Simulation summary

DFT (r2SCAN) predicts that NbRuSi (F-43m) (remark: doubtful) has an electrical resistivity at 300 K of 96.6 μΩ cm.

DFT-PBEsol gives HfZr$_3$Al$_2$C$_2$ (P3m1) an electrical resistivity at 300 K of 18.3 μΩ cm.

DFT-PBEsol predicts that TiMo2Al (P4/mmm) has an electrical resistivity at 300 K of 21.2 μΩ cm.

DFT-PBEsol predicts that shandite Rh$_3$Sn$_2$S$_2$ has an electrical resistivity at 300 K of 156.7 μΩ cm.